Q: What does rev-vdW-DF2 give for RuCp adsorbed on Ru(0001) precovered with 3.9 O per nm² (1.02 nm² cell)?
A: The shortest bond from adsorbate Ru to surface Ru is 2.38 Å, the longest Ru-C bond length within the adsorbate is 2.28 Å and the C-C bond length within the adsorbate is 1.43 Å.